With hybrid DFT (HSE06), we obtain for a Mg–H defect pair (Mg_B–Hᵢ) in cubic BN [F-43m, #216] (in its lowest form at each charge) (remark: not checked against measurements) a defect relaxation volume for q = 0 of 12.1 Å3, a slope of the defect formation energy versus biaxial strain in the (001) plane (tensile positive) for charge state 0 of -477 meV/%, a strain sensitivity of the defect formation energy under [110] uniaxial tensile stress, signed minimum over orientations (q = 0) of -260 meV/% and a highest slope of formation energy vs. tensile strain among defect orientations, uniaxial stress along [110], charge 0 of -221 meV/%.
Calculations on an ordered monolayer of the amine C6H7N (R-NH2 → RNH2*, R = phenyl) on bare (100)-oriented MgO surface with BEEF-vdW on rev-vdW-DF2 geometries (remark: not checked against measurements; a small difference, which magnifies errors; at one density or more, not every molecule is bonded to the surface) yield a reaction energy ΔE_r per molecule inserted into the monolayer (from 3.79 to 4.55 molecules/nm², negative if downhill) of 0.0 eV.